Formula & Space group & Case & Method & Remark & E_f [eV] \\
\hline
monoclinic AgCu8In3 & Cm, #8 & neutral missing indium atom (V_In) (next to 3 Ag, 12 Cu and 1 In), 36-atom cell, from the pure elements & hybrid DFT (HSE06) & doubtful: it includes the strain energy of another functional's geometry & 1.7 \\
hexagonal Ba4MgAg2 & P63/mmc, #194 & neutral missing barium atom (V_Ba) (6-fold site), 42-atom cell, from the pure elements & r²SCAN+D3(BJ)-ATM & - & 0.7 \\